Computed values

| crystal | space group | system | method | third-order anharmonic force in classically sampled thermal configurations as a percent of the harmonic force | 100 × τ_4ph⁻¹/τ_total⁻¹ for heat-carrying modes | wave-like tunneling share of κL in percent |
|---|---|---|---|---|---|---|
| cubic Ba₂LaAsO₆ | Fm3̄m, cubic | at 600 K | r2SCAN | 18 | 26 | 19 |
| triclinic Sr₄ZrN₄ | P1̄, triclinic | at 300 K | r2SCAN | 15 | 8 | 13 |